corundum (Al2O3), Sb_Al, charge -1, spin 1/2, about C3 symmetry, nucleus: Al with 6 O at 1.90 to 1.94 Å, 3.13 Å from the atom with the most spin by DD-PBE0 on HSE06 geometries => e²qQ/h of ²⁷Al 1.92 MHz, spin-up minus spin-down electron count in the atom's Voronoi cell 0.000 electrons
wurtzite AlN, Vac_N, charge -2, spin 1/2, about Cs symmetry, nucleus: Al with 4 N at 1.87 to 1.91 Å, 3.35 Å from the atom with the most spin, mean of 2 alike by DFT-HSE06 => e²qQ/h of ²⁷Al -3.54 MHz, asymmetry parameter η 0.50, spin-up minus spin-down electron count in the atom's Voronoi cell 0.005 electrons, s-projected spin magnetization within the atom's PAW sphere 0.001 electrons, p-projected spin magnetization within the atom's PAW sphere 0.002 electrons